{"formula": "tetragonal Ba2HFCl2", "sg": "P-4m2, #115", "xc": "DFT-PBEsol", "lowest ω_opt(Γ) (< 0 if imaginary) [1/cm]": 81.26, "ε_∞ (isotropic average)": 3.439, "n_avg (long-wavelength limit, mean over directions)": 1.855, "Δn (n_e − n_o)": -0.003}
{"formula": "antifluorite lithium oxide", "case": "ε_[001] = +4.5%, uniaxial", "xc": "rigid-ion Morse (force field)", "lowest ω_opt(Γ) (< 0 if imaginary) [1/cm]": 457.2}
{"formula": "rhombohedral YInSc2N4", "sg": "R3m, #160", "xc": "PET-OMat-S (machine-learned potential)", "lowest ω_opt(Γ) (< 0 if imaginary) [1/cm]": 94.07, "mean phonon thermal conductivity κ_ph at a temperature of 300 K [W/m·K]": 7.638, "phonon thermal conductivity κ_ph in the plane normal to c at room temperature [W/m·K]": 8.750, "c-axis component of the lattice thermal conductivity tensor at room temperature [W/m·K]": 5.413, "lattice thermal conductivity (κ_xx + κ_yy + κ_zz)/3 at room temperature with one isotope per element [W/m·K]": 7.641}
{"formula": "cubic Rh4Nb4SbAs3", "sg": "P-43m, #215", "xc": "DFT (r2SCAN)", "lowest ω_opt(Γ) (< 0 if imaginary) [1/cm]": 20.36}
{"formula": "trigonal PbFe2Ba3Se9", "sg": "P-3m1, #164", "xc": "DFT (r2SCAN)", "lowest ω_opt(Γ) (< 0 if imaginary) [1/cm]": -45.12}
{"formula": "2H-tantalum diselenide", "case": "ε_[1-100] = +0.8%, uniaxial", "xc": "rVV10", "lowest ω_opt(Γ) (< 0 if imaginary) [1/cm]": 15.55}
{"formula": "orthorhombic Mg2CdS2Se", "sg": "Imm2, #44", "xc": "DFT-PBEsol", "lowest ω_opt(Γ) (< 0 if imaginary) [1/cm]": 62.82, "ε_∞ (isotropic average)": 5.011, "n_avg (long-wavelength limit, mean over directions)": 2.239}
{"formula": "cubic GaCuC4N4", "sg": "P-43m, #215", "case": "+1.5% [111] uniaxial strain, lateral dimensions fixed", "xc": "DFT-PBEsol", "lowest ω_opt(Γ) (< 0 if imaginary) [1/cm]": 79.31, "ε_∞ (isotropic average)": 2.878, "n_avg (long-wavelength limit, mean over directions)": 1.696, "Δn (n_e − n_o)": 0.010}